Calculated properties

MnPbF₆ in #225
functional: r2SCAN+U
Mn–F nearest-neighbor distance: 1.81 angstrom
Pb–F nearest-neighbor distance: 2.42 angstrom

C4H4N2NiO10V4 in Cmcm
functional: r2SCAN+rVV10
C–H nearest-neighbor distance: 1.08 angstrom
C–N nearest-neighbor distance: 1.33 angstrom
V–O nearest-neighbor distance: 1.63 angstrom
Ni–O nearest-neighbor distance: 2.00 angstrom

Sn₃AlBa₂ in #8
functional: r2SCAN
Al–Sn nearest-neighbor distance: 2.75 angstrom
Sn–Sn nearest-neighbor distance: 2.91 angstrom
Ba–Sn nearest-neighbor distance: 3.48 angstrom

Rh₂CoSe₂ in #72
functional: r2SCAN
Co–Se nearest-neighbor distance: 2.36 angstrom
Rh–Se nearest-neighbor distance: 2.39 angstrom